Q: What does ωB97M-V//r²SCAN+rVV10 give for tetrakis(dimethylamido)hafnium adsorbed on a full inhibitor layer of dichlorodimethylsilane (bound by SiMe2Cl2 + H* → SiC2H6Cl* + HCl; 2.8 per nm²) on amorphous SiO2 with 4.1 OH per nm² (1.45 nm² cell) (remark: not checked against measurements; one patch of a glass that a learned potential made; the slab has a lower form)?
A: The adsorption energy of the intact molecule, negative when bound is -0.76 eV.

Q: What does rev-vdW-DF2//r²SCAN+rVV10 give for bis(cyclopentadienyl)ruthenium adsorbed on a full inhibitor layer of butanal (bound by butanal → C4H7O* + ½ H2; 3.8 per nm²), less one molecule per cell, on pristine Ru(0001) (1.57 nm² of surface per supercell) (remark: not checked against measurements)?
A: The adsorption energy of the intact molecule, negative when bound is -0.78 eV.